First-principles data

Task: estimate the GGA-PBEsol result for W$_2$RuNi in Pmm2, No. 25 (-1% uniaxial strain along [001]).
Answer: Fermi velocity averaged over the Fermi surface 3.614 10⁵ m/s, elastic strain energy 1.577 meV/atom and uniaxial stress σ (positive in tension) -3.609 GPa

Q: What does r²SCAN+rVV10 give for Cu3Sn in I4/mmm (remark: doubtful)?
A: The Fermi velocity averaged over the Fermi surface is 10.43 10⁵ m/s.

Task: estimate the r²SCAN+rVV10 result for TaPd$_2$Zn in P4/mmm, No. 123 (remark: doubtful).
Answer: Fermi velocity averaged over the Fermi surface 5.782 10⁵ m/s

Task: estimate the WC result for ZrS in P4/nmm, No. 129 (remark: doubtful).
Answer: Fermi velocity averaged over the Fermi surface 5.045 10⁵ m/s

Q: What does HSE give for AuSnBi in F$\bar{4}$3m, No. 216?
A: The Fermi velocity averaged over the Fermi surface is 7.972 10⁵ m/s.

Task: estimate the HSE result for InAl$_2$ in I4/mmm, No. 139 (remark: doubtful).
Answer: Fermi velocity averaged over the Fermi surface 12.56 10⁵ m/s

Task: estimate the SCAN result for Ga$_2$Al in P4/mmm, No. 123.
Answer: Fermi velocity averaged over the Fermi surface 11.12 10⁵ m/s

Q: What does r²SCAN give for Au2AgZn in P4/mmm (remark: doubtful)?
A: The Fermi velocity averaged over the Fermi surface is 11.21 10⁵ m/s.

Q: What does DFT-LDA give for AuPd in I41/amd (remark: doubtful)?
A: The Fermi velocity averaged over the Fermi surface is 3.238 10⁵ m/s.

Task: estimate the LDA (VWN) result for Ti2SiGe in Cmmm (remark: doubtful).
Answer: Fermi velocity averaged over the Fermi surface 3.151 10⁵ m/s

Q: What does vdW-DF2 give for LaCu in R$\bar{3}$m, No. 166 (on the lattice of SrCu) (remark: doubtful)?
A: The Fermi velocity averaged over the Fermi surface is 2.108 10⁵ m/s.

Q: What does r²SCAN+D3(BJ)-ATM give for Cu$_2$In in R3m, No. 160 (on the lattice of Ag2In) (remark: doubtful)?
A: The Fermi velocity averaged over the Fermi surface is 9.356 10⁵ m/s.

Q: What does r²SCAN give for Ti$_2$S in P$\bar{3}$m1, No. 164 (on the lattice of Zr2S) (remark: doubtful)?
A: The Fermi velocity averaged over the Fermi surface is 2.001 10⁵ m/s and the basal-plane Drude plasma energy ħω_p is 1.658 eV.

Q: What does r²SCAN give for Cu3Au-type PtCu$_3$ (+1.2% biaxial strain in the (001) plane) (remark: doubtful)?
A: The Fermi velocity averaged over the Fermi surface is 6.063 10⁵ m/s.

Q: What does GGA-PBEsol give for Ru$_2$CuAl in P4/mmm, No. 123 (remark: doubtful)?
A: The Fermi velocity averaged over the Fermi surface is 3.876 10⁵ m/s.

Q: What does DFT-LDA give for Sc$_2$AuIn in P4/mmm, No. 123 (remark: doubtful)?
A: The Fermi velocity averaged over the Fermi surface is 3.204 10⁵ m/s.